{"formula": "TaI3Br", "sg": "Cm, #8", "xc": "DFT-HSE06", "calculated Eg [eV]": 1.46}
{"formula": "cubic sodium selenoantimonate", "xc": "DFT-r2SCAN", "net spin moment [μ_B/atom]": 0.00}
{"formula": "RbKPd2F6", "sg": "P4/mmm", "xc": "DFT-r2SCAN", "net spin moment [μ_B/atom]": 0.00}
{"formula": "LiCaBi", "sg": "P-62m, #189", "case": "temperature: 300, doping: 20", "xc": "a relaxation time of 10 fs in r2SCAN with spin-orbit coupling", "peak thermoelectric power factor (PF) for electrons at 300 K with a constant relaxation time of 10 fs [μW/(cm K²)]": 3.9, "p-type PF_max (300 K, τ = 10 fs) [μW/(cm K²)]": 3.8}
{"formula": "Th4ZnAl3", "sg": "Pm", "xc": "DFT-r2SCAN", "density [g cm⁻³]": 8.46, "cohesion energy [eV atom⁻¹]": 4.81}
{"formula": "RbFe(SO4)2", "sg": "P-3, #147", "xc": "DFT-r2SCAN", "formation energy from the elements [eV atom⁻¹]": -1.70}
{"formula": "Ru2SeS3", "sg": "P21, #4", "xc": "DFT-HSE06", "calculated Eg [eV]": 1.51}
{"formula": "Na8TiO6", "sg": "R-3, #148", "xc": "a learned potential, on a structure that the potential relaxed and DFT didn't", "volume of the MLFF-optimized structure without DFT optimization [A^3/atom]": 12.01, "MLFF formation energy E_form of the MLFF-optimised structure without DFT re-optimisation [eV atom⁻¹]": -1.796, "MLIP energy above competing phases (MLIP-relaxed structure, no DFT relaxation) [meV atom⁻¹]": 167}
{"formula": "Ti2CrSi6", "sg": "C222, #21", "xc": "DFT-r2SCAN", "remark": "the magnetic order is undecided", "maximum local magnetic moment [μB]": 0.18, "volume magnetization μ0M [T]": 0.00, "magnitude of the spin polarisation P at the Fermi energy [%]": 0.0, "energy advantage of parallel spin alignment over the best alternative arrangement [meV per magnetic atom]": -1}
{"formula": "Co4I3Br9", "sg": "R-3, #148", "xc": "r2SCAN+rVV10", "density [g cm⁻³]": 5.33, "energy relative to competing phases [meV atom⁻¹]": 77, "cohesion energy [eV atom⁻¹]": 2.74}
{"formula": "BaPdTe", "sg": "P213, #198", "xc": "DFT-HSE06", "calculated Eg [eV]": 1.34}
{"formula": "GdPtIn", "sg": "P-62m, #189", "xc": "DFT-r2SCAN", "density [g cm⁻³]": 11.70, "energy relative to competing phases [meV atom⁻¹]": -96, "cohesion energy [eV atom⁻¹]": 5.12, "D(EF) [per eV per atom]": 0.51}
{"formula": "cesium strontium bromide (CsSrBr3)", "sg": "Pnma, #62", "xc": "DFT-r2SCAN", "calculated smallest direct band-gap energy Eg,dir [eV]": 5.31}
{"formula": "KFeO2", "sg": "I-42d", "xc": "r2SCAN linear response", "magnon bandwidth from linear-response theory [meV]": 172, "linear-response Curie–Weiss temperature ΘCW [K]": -1422, "spin-wave velocity (linear response) [km/s]": 52.2}
{"formula": "Fe8P", "sg": "R-3", "xc": "DFT-r2SCAN", "volume per atom [A^3/atom]": 11.5}
{"formula": "CaRu2Zn3", "sg": "P6/mmm", "xc": "DFT-r2SCAN", "formation energy from the elements [eV atom⁻¹]": -0.13}
{"formula": "RaSr2Bi2", "sg": "C2/c, #15", "xc": "r2SCAN+rVV10", "net spin moment [μ_B/atom]": 0.00}
{"formula": "ZrPtAl", "sg": "Pnma", "xc": "DFT-r2SCAN", "bulk modulus B0 [GPa]": 165}
{"formula": "Hf2Pd3", "sg": "P4/mmm, #123", "case": "compare: mixture", "xc": "RPBE", "volume calculated with the RPBE functional [A^3/atom]": 18.88, "RPBE formation energy [eV atom⁻¹]": -0.647}
{"formula": "RbAuBr3", "sg": "C2/m, #12", "xc": "r2SCAN+rVV10", "density [g cm⁻³]": 5.35, "energy relative to competing phases [meV atom⁻¹]": -6, "cohesion energy [eV atom⁻¹]": 2.78}
{"formula": "GdVO3", "sg": "Pnma", "experimental value": "density = 7.41 g/cm³ (perovskite, from unit-cell volume)", "xc": "r2SCAN+U", "density [g cm⁻³]": 7.38, "energy relative to competing phases [meV atom⁻¹]": -75}
{"formula": "karelianite (vanadium(III) oxide)", "xc": "r2SCAN+U", "net spin moment [μ_B/atom]": 0.00}
{"formula": "FeHfO3", "sg": "Cmcm, #63", "xc": "DFT-r2SCAN", "maximum local magnetic moment [μB]": 3.33, "volume magnetization μ0M [T]": 0.00, "energy advantage of parallel spin alignment over the best alternative arrangement [meV per magnetic atom]": -33}
{"formula": "Y3O4Cl", "sg": "R-3m", "xc": "r2SCAN+rVV10", "volume per atom [A^3/atom]": 15.5}